Calculated properties

Formula	Symmetry	System	Functional	Remark	Result
ScPd2Ni	P4/mmm	neutral palladium antisite on the nickel site (Pd_Ni), 32-site supercell, all Δμ = 0 relative to the elemental phases	PET-OMat-S (machine-learned potential)	-	formation energy -0.60 eV
NbSi (001)	P213	film thickness 5.0 Å	optB88-vdW	-	work function 3.84 eV
Ca2YCu4Ge4	C2/m	-	HSE06	-	density of states within about 0.4 eV of the Fermi level 0.332 states/eV per atom
infinite-layer SrCuO2	P4/mmm	cadmium-on-strontium substitution (Cd_Sr), 1/8 substitution	PBEsol	-	lattice constant a 3.877 Å; lattice constant c 3.384 Å; mean distance from the doped site to its 8 nearest neighbours 2.516 Å; change in volume per atom -1.548 %
Mg3Y2	P4/mmm	-	PET-MAD-S 1.6 (machine-learned potential)	-	volume 26.9 Å³/atom
FeSeS	P21/c	chlorine-on-sulfur substitution (Cl_S), 1/8 substitution	r2SCAN+rVV10	doubtful: it includes the strain energy of another functional's geometry	substitution energy 1.09 eV
LaYbH2O4	Pm	-	PBEsol	-	highest zone-centre vibration of the computed cell 3656 cm⁻¹
ScInS3	-	Y substituting for Sc in a sheet, 1 in 4	PBEsol	doubtful	ionization potential 6.43 eV
6H-ZnS	P63mc	neutral zinc vacancy defect (Vac_Zn) (site 1 of 3), 36 atoms per supercell	r2SCAN	-	mean outward shift of the defect site's first shell of neighbours -0.045 Å; largest shift of a host atom 0.082 Å
Sr2CaWN4	Pmn21	neutral N vacancy (site 1 of 3), 32-atom cell, from the pure elements	HSE06	-	formation energy 2.96 eV
SrPt3Si2	P63/mmc	neutral oxygen in an interstitial position (O_i), 36 atoms per supercell	AM05	doubtful	density of states within about 0.4 eV of the Fermi level 0.424 states/eV per atom
ScTi3 (001)	Pmmn	film thickness 15.7 Å	PBEsol	-	density of states within about 0.2 eV of the Fermi level 1.335 states/eV per atom